Simulation summary

crystal & system & theory & remark & result \\
\hline
aminated monoclinic HfO2(001) slab with 3.8 NH2 and 3.8 OH per nm², both in bridge sites & O atom (bonded to N and 2 Hf of the surface) of reacted atomic O (turned into H2NO (with NH2 from the slab, on Hf)), surface coverage 0.95 nm⁻² & HSE06 ΔSCF on r2SCAN+rVV10 geometries & not checked against measurements; the surface is metastable, as it has a lower form; other products may be lower & O 1s binding energy shift relative to O bonded to 2 H in gas-phase H2O -3.59 eV \\
SiO2 on 3C-SiC(001) & O atom (bonded to 2 Si at 1.62 Å with an angle of 139°; 5.5 Å into the amorphous SiO2 from the interface) in a stack & PBEsol ΔSCF on HSE06 geometries & atoms' shifts narrowly missed their lab check; one small model of the interface & O 1s BE shift (reference: mean peak position inside the amorphous SiO2 film) -0.11 eV; O 1s binding energy shift without final-state screening, measured from the average line inside the amorphous SiO2 -0.15 eV; O 1s binding-energy shift due to final-state effects (reference: average line inside the amorphous SiO2 film) 0.04 eV \\